r2SCAN+D3(BJ)-ATM run on CsLuS₂ (space group No. 194) finished: lowest optical phonon frequency at Γ (imaginary shown as negative) = 36.30 cm⁻¹, ε_∞ (isotropic average) = 4.756, orientationally averaged refractive index in the long-wavelength limit = 2.181, linear birefringence (e-ray index minus o-ray index) = -0.116
r2SCAN run on CdHg₄Zn₃Se₈ (space group No. 160) finished: lowest optical phonon frequency at Γ (imaginary shown as negative) = 14.46 cm⁻¹, κ_l,avg (300 K) = 0.697 W/(m K), lattice thermal conductivity perpendicular to the c axis at 300 K = 0.847 W/(m K), c-axis phonon thermal conductivity κ_ph at T = 300 K = 0.399 W/(m K), κ_l,avg (300 K, no isotope scattering) = 0.704 W/(m K)